Formula; Space group; Case; Theory; Remark; Result
Hf2Ir2Co2InGa; P-4m2, #115; ε_biax = -2% in the (001) plane; DFT-r2SCAN; doubtful; strain energy Es 14.07 meV atom⁻¹
HgZn2SeTe2; P3m1, #156; -; DFT-HSE06; -; computed lowest direct band-gap energy E_dir 0.645 eV
Ca3STe2; P-3m1, #164; -; DFT-HSE06; -; computed electronic band gap 2.2 eV
Si5CSn4; R3m; -1% biaxial strain in the (11-20) plane; DFT-r2SCAN; -; "mean density of states in a window of roughly ±0.2 eV centred on EF 0.059 states/eV per atom; strain energy Es 2.551 meV atom⁻¹; mean in-plane normal stress in the tension-positive convention -1.691 GPa"
MnCo2Ni9 intermetallic; P4/mmm, #123; -; DFT-PBEsol; -; lowest optical phonon frequency at Γ (imaginary shown as negative) 115.4 cm⁻¹
rubidium lithium mercury telluride (RbLiHgTe2); I-4m2, #119; at the lattice parameters of CsLiHgTe2; DFT-PBEsol; -; "elastic stiffness coefficient c33 25.00 GPa; elastic stiffness coefficient c44 5.29 GPa; ν_VRH 0.279; polycrystalline longitudinal sound velocity 2.212 km s⁻¹; shear sound speed (polycrystalline) 1.224 km s⁻¹; elastic Debye temperature θD 127.1 K"
vanadium iron boride (VFe2B4); Immm, #71; -; SevenNet-0 (machine-learned potential); without LO-TO splitting; highest Γ-point phonon frequency 682 cm⁻¹
PrPd2In intermetallic; Fm-3m, #225; -; DFT-r2SCAN; doubtful: the run may have ended in a false, metastable or unconverged electronic or spin state; atomic volume 20 Å^3/atom
carbon dioxide; P4_2/mnm, #136; initial symmetry P42/mnm; RPA@r2SCAN; -; formation energy per atom -1.4 eV atom⁻¹
C11b niobium disilicide; -; under +2.25% shear between [100] and [001]; DFT-r2SCAN; -; "mean density of states in a window of roughly ±0.2 eV centred on EF 0.288 states/eV per atom; average electron speed at the Fermi level 7.303 10⁵ m/s; strain energy Es 4.200 meV atom⁻¹; shear component of the stress tensor 4.184 GPa"
lutetium nickel aluminum silicide (Lu2NiAl4Si2); I4/mmm, #139; -; WC; doubtful: it includes the strain energy of another functional's geometry; formation energy per atom -0.6 eV atom⁻¹
TeP2O6F2; P-3, #147; -; rev-vdW-DF2; -; computed lowest direct band-gap energy E_dir 3.751 eV